Computed values

Calculations on a (100)-oriented As4 Be1 Ge2 Zn1 surface (I-42m) (13.8 Å thin film) with r2SCAN yield a surface formation energy of 1.05 J m⁻².
With r2SCAN-L, we obtain for the (100) surface of Ca2Pd6Sb (C2/m) (19.0 Å film) (remark: doubtful: it includes the strain energy of another functional's geometry) a surface formation energy of 1.08 J m⁻².
Calculations on a (001)-oriented In1 N1 Sc2 surface (Cmcm) (4.5 Å thin film) with HSE06 (remark: doubtful: it includes the strain energy of another functional's geometry) yield a surface formation energy of 1.07 J m⁻².
With HSEsol, we obtain for a (110)-oriented B-tantalum(V) oxide surface (C2/c) (9.1 Å thin film) (remark: doubtful: it includes the strain energy of another functional's geometry) a surface formation energy of 1.14 J m⁻².
Calculations on a (001)-oriented C1 Si3 surface (Cmcm) (6.6 Å thin film) with MS-PBEl (remark: doubtful: it includes the strain energy of another functional's geometry) yield a surface formation energy of 1.69 J m⁻².
With PET-MAD-S 1.6 (machine-learned potential), we obtain for a (11-20)-oriented Cl6 Rb1 W1 surface (R-3m) (4.7 Å thin film) a surface formation energy of 0.06 J m⁻².
Calculations on the (110) surface of MnFe2Ni2 (P4/mmm) (6.9 Å film) with MEAM (force field) yield a surface formation energy of 1.99 J m⁻².
With PET-OMat-S (machine-learned potential), we obtain for a (100)-oriented La1 Mn2 N1 Si1 surface (Cmcm) (7.6 Å thin film) (remark: not the ground state) a surface formation energy of 1.52 J m⁻².
With r2SCAN, we obtain for a (010)-oriented Cs1 In2 O2 Rb1 surface (Cm) (7.1 Å thin film) (remark: doubtful: the cells may differ in a second way, such as a distortion that only some of them made, so their differences needn't come from the stated change) a surface formation energy of 0.24 J m⁻².
With r2SCAN, we obtain for a (10-10)-oriented Al2 Ti3 W3 surface (R32) (4.1 Å thin film) a surface formation energy of 2.28 J m⁻².
Calculations on a (110)-oriented Ge1 Mo2 Si3 surface (P4mm) (4.6 Å thin film) with PBEsol yield a surface formation energy of 2.22 J m⁻².
With PBEsol, we obtain for a (100)-oriented C1 V3 surface (Pmmn) (10.4 Å thin film) a surface formation energy of 2.94 J m⁻².
Calculations on a (11-20)-oriented Br6 Li1 Rb2 Rh1 surface (P-3m1) (10.9 Å thin film) with r2SCAN+SOC (remark: doubtful: it includes the strain energy of another functional's geometry) yield a surface formation energy of 0.17 J m⁻².
With PET-OMAD-S (machine-learned potential), we obtain for a (0001)-oriented Ir2 Pt1 surface (P-3m1) (6.7 Å thin film) a surface formation energy of 2.82 J m⁻².
Calculations on the (11-20) surface of Ta2NbCN2 (P3m1) (4.4 Å film) with r2SCAN yield a surface formation energy of 3.19 J m⁻².
With r2SCAN, we obtain for a (11-20)-oriented Al1 As3 Ga3 Sb1 surface (R3m) (4.1 Å thin film) a surface formation energy of 0.53 J m⁻².